{"compound": "a-InGaZnO (In:Ga:Zn = 2:3:1)", "system": "O atom (bonded to 1 In and 2 Ga; 3.96 Å from the defect) at an O vacancy holding one H (charge -1; as H on metal; the missing O was bonded to 2 In and 2 Ga; nearest metals In at 1.6 Å, In at 2.1 Å, Ga at 2.2 Å, Ga at 2.3 Å and Zn at 3.4 Å)", "method": "LAK on r²SCAN geometries", "remark": "such values missed their lab check; a learned potential made the glass; metals trap two of the electrons, and in HSE06 such forms are almost never as stable as charge +1", "C_Q(¹⁷O) [MHz]": 4.58}
{"compound": "In-Ga-O in the amorphous phase (In:Ga at. ratio 2:1)", "system": "O atom (bonded to 3 In; 2.85 Å from the defect) at an O vacancy (charge 0; the missing O was bonded to 2 In and 1 Ga; nearest metals Ga at 1.5 Å, In at 1.9 Å, In at 2.4 Å, In at 3.2 Å and Ga at 3.3 Å)", "method": "HSE06 on r²SCAN geometries", "remark": "such values missed their lab check; a learned potential made the glass", "C_Q(¹⁷O) [MHz]": 4.96}
{"compound": "amorphous In-Ga-Zn oxide (In:Ga:Zn = 5:1:6)", "system": "O atom (bonded to 1 In, 1 Ga and 2 Zn; 3.38 Å from the defect) at interstitial H (charge -1; as a hydroxyl; nearest metals Zn at 2.3 Å, Zn at 2.4 Å, Zn at 2.5 Å, In at 2.9 Å and Zn at 2.9 Å)", "method": "LAK on r²SCAN geometries", "remark": "such values missed their lab check; a learned potential made the glass; it may ionize in a larger cell; metals trap two of the electrons, and in HSE06 such forms are almost never as stable as charge +1; includes a lasting rearrangement of the glass", "C_Q(¹⁷O) [MHz]": -4.04}
{"compound": "amorphous In-Ga-Zn oxide (In:Ga:Zn = 3:1:1)", "system": "O atom (bonded to 2 In and 2 Ga; 3.38 Å from the defect) at an O vacancy (charge +2; the missing O was bonded to 2 In and 1 Ga; nearest metals Ga at 1.7 Å, In at 2.1 Å, In at 2.3 Å, In at 3.2 Å and Ga at 3.3 Å)", "method": "LAK on r²SCAN geometries", "remark": "such values missed their lab check; a learned potential made the glass", "C_Q(¹⁷O) [MHz]": -2.30}
{"compound": "Ga2O3 with an amorphous structure", "system": "O atom (bonded to 3 Ga at 1.86 to 1.89 Å), defect-free, quenched sample 7", "method": "r2SCAN", "remark": "such values missed their lab check; a learned potential made the glass", "C_Q(¹⁷O) [MHz]": 5.30, "asymmetry η_Q of the quadrupole coupling tensor": 0.63}
{"compound": "Ga-Zn-O in the amorphous phase (Ga:Zn at. ratio 5:1)", "system": "O atom (of a hydroxyl; neighbours Ga at 1.91 Å (which has 5 O), Ga at 1.91 Å (6 O); H at 0.971 Å; 0.97 Å from the defect) at interstitial H (charge +1; as a hydroxyl; nearest metals Ga at 2.3 Å, Ga at 2.4 Å, Ga at 2.7 Å, Ga at 2.9 Å and Ga at 3.1 Å)", "method": "HSE06 on r²SCAN geometries", "remark": "such values missed their lab check; a learned potential made the glass; the sign means little, as η is near 1", "C_Q(¹⁷O) [MHz]": 7.26, "asymmetry η_Q of the quadrupole coupling tensor": 0.73}
{"compound": "a-InGaZnO4 obtained at a quenching rate of 3 K ps⁻¹", "system": "O atom (bonded to 1 In, 2 Ga and 1 Zn; to 1 In, 1 Ga and 2 Zn without the defect; 3.98 Å from the defect) at an O vacancy (charge +2; the missing O was bonded to 2 In and 1 Ga; nearest metals In at 2.0 Å, Ga at 2.1 Å, Ga at 2.5 Å, In at 2.7 Å and Ga at 3.3 Å)", "method": "HSE06 on r²SCAN geometries", "remark": "such values missed their lab check; a learned potential made the glass", "C_Q(¹⁷O) [MHz]": 3.08}
{"compound": "a-InGaZnO (In:Ga:Zn = 2:1:3)", "system": "O atom (bonded to 4 Zn; 3.25 Å from the defect) at an O vacancy (charge 0; the missing O was bonded to 1 Ga and 3 Zn; nearest metals Ga at 1.6 Å, Zn at 1.7 Å, Zn at 1.9 Å, Zn at 2.4 Å and Zn at 3.4 Å)", "method": "LAK on r²SCAN geometries", "remark": "such values missed their lab check; a learned potential made the glass", "C_Q(¹⁷O) [MHz]": 3.48}